YAlN2 [P3m1], +2% biaxial strain in the (0001) plane by PBEsol on HSE06 bands+SOC -> mean mobility of electrons over crystal directions at 300 K 327.5 cm² V⁻¹ s⁻¹, average electron mobility in the strained plane at 300 K 375.8 cm² V⁻¹ s⁻¹, electron drift mobility at 300 K, perpendicular to the strain plane 230.8 cm² V⁻¹ s⁻¹
tetragonal rutile tin(IV) oxide, (001) biaxial strain, ε = -1% by PBEsol on HSE06 bands+SOC -> mean mobility of electrons over crystal directions at 300 K 325.7 cm² V⁻¹ s⁻¹, average electron mobility in the strained plane at 300 K 278.2 cm² V⁻¹ s⁻¹, electron drift mobility at 300 K, perpendicular to the strain plane 420.9 cm² V⁻¹ s⁻¹ [measured: unstrained SnO2 (rutile, P42/mnm): electron mobility 250 cm²/(V s)]
wurtzite zinc monosulfide [P63mc, no. 186] by PBEsol on HSE06 bands+SOC -> mean mobility of electrons over crystal directions at 300 K 457.1 cm² V⁻¹ s⁻¹, 300 K electron mobility parallel to the basal plane 449.9 cm² V⁻¹ s⁻¹, μe,∥c (300 K) 471.5 cm² V⁻¹ s⁻¹, 300 K hole mobility μp, avg. over crystal directions 40.99 cm² V⁻¹ s⁻¹, hole mobility within the (001) plane at 300 K 45.98 cm² V⁻¹ s⁻¹, mobility of holes in the c direction at 300 K 31.01 cm² V⁻¹ s⁻¹ [measured: ZnS (cubic, F-43m): hole mobility 0.001 m²/(V s) (298 K); ZnS (phase not stated): electron mobility 180 cm²/(V s) (300 K, high purity), hole mobility 10 cm²/(V s) (single crystal, 300 K), hole mobility 10 cm²/(V s) (300 K, high-purity); ZnS (wurtzite, P63mc): electron mobility 165 cm²/(V s) (along c, drift mobility); ZnS (α, wurtzite, P63mc): electron mobility 165 cm²/(V s) (in the basal plane)]
magnesium germanium nitride (MgGeN2) [P3m1, no. 156], (0001) biaxial strain, ε = +1.5% by PBEsol on HSE06 bands+SOC (remark: doubtful) -> mean mobility of electrons over crystal directions at 300 K 495.5 cm² V⁻¹ s⁻¹, average electron mobility in the strained plane at 300 K 545.9 cm² V⁻¹ s⁻¹, electron drift mobility at 300 K, perpendicular to the strain plane 394.5 cm² V⁻¹ s⁻¹